HSE06 run on monoclinic Na6CdGe2 in C2/m, neutral Na on the Cd site (NaCd), 36 atoms per supercell (remark: doubtful) finished: electronic DOS in a window of about ±0.4 eV centered on the Fermi energy = 0.218 states/eV per atom
PBEsol run on orthorhombic Hf2CrN3 in Immm finished: volume = 11 Å^3/atom
PET-OMat-S (machine-learned potential) run on B2PSb in R3m finished: volume = 15 Å^3/atom
r2SCAN run on tetragonal BeZnTe2 in I-42d finished: calculated min. direct gap = 2.482 eV
PBEsol run on inverse spinel magnesium orthotitanate in Imma, substitutional N on the O site (NO) (next to 3 Mg and 1 Ti), 1/16 substitution finished: calculated largest gap near EF = 1.148 eV, calculated energy gap between occupied and unoccupied states = 0.079 eV
HSE06 run on tetragonal Ba2Se3 in I4_1md, (1 1 0) slab, 8.6 Å thick finished: ionization potential = 5.1 eV
r2SCAN run on Ga4Al11GeSb16 in C2 finished: unit cell dimension a = 8.745 Å, b-axis length = 24.65 Å, unit-cell parameter c = 8.754 Å
r2SCAN run on trigonal NaBa3Nb2O9 in P-3m1, substitutional F on the O site (FO) (next to 2 Nb), 1/18 substitution finished: unit cell dimension a = 5.889 Å, unit-cell parameter c = 7.331 Å, ⟨d⟩ from the doped site to its 2 NNs = 2.301 Å, relative change in mean atomic volume = 0.510 %
r2SCAN+D3(BJ)-ATM run on orthorhombic Pd5Sn in Cmmm, neutral Pd vacancy (VPd) (site 1 of 3), Pd-rich environment, 36 atoms per supercell finished: formation enthalpy = 0.9 eV
PET-OMat-S (machine-learned potential) run on Ga4AsSb3 in P-4m2, neutral Sb vacancy (site 1 of 2), 32-atom cell, from the pure elements finished: formation enthalpy = 2.6 eV
HSE06 run on tetragonal Sr4SbP2 in I-42d, neutral Sb on the P site (SbP), 28-atom host supercell, chemical potentials taken from the elemental phases (remark: doubtful: it includes the strain energy of another functional's geometry) finished: formation enthalpy = -0.1 eV
r2SCAN run on tetragonal Cu8In in I4/mmm, (1 1 0) slab, 11.0 Å thick finished: electronic DOS in a window of about ±0.2 eV centered on the Fermi energy = 0.313 states/eV per atom
PBEsol run on cubic MgNiH3 in Pm-3m finished: electronic DOS in a window of about ±0.4 eV centered on the Fermi energy = 0.123 states/eV per atom
MVS run on hexagonal TiNbCSn in P-6m2, neutral Sn vacancy (VSn) (next to 6 Sn and 6 Ti), 32 atoms per supercell finished: electronic DOS in a window of about ±0.4 eV centered on the Fermi energy = 0.563 states/eV per atom
WC run on cubic Y3ScAl4 in Im-3m finished: electronic DOS in a window of about ±0.4 eV centered on the Fermi energy = 0.490 states/eV per atom
OFR2 run on hexagonal Y5Ge3 in P6_3/mcm, substitutional Au on the Ge site (AuGe), 1/12 substitution (remark: doubtful: it includes the strain energy of another functional's geometry) finished: substitutional energy = 1.0 eV